| crystal | system | theory | shortest centre–ligand Ru–C bond distance [Å] | maximum Ru–C distance (central atom to ligand) [Å] | smallest ∠(C–Ru–C) [degrees] | θ<sub>max</sub>(C–Ru–C) [degrees] |
|---|---|---|---|---|---|---|
| gaseous RuEt(CO)2⁻ | singlet, anion of: dicarbonyl(ethyl)ruthenium | ωB97X-D3(BJ) | 1.806 | 2.125 | 90 | 162 |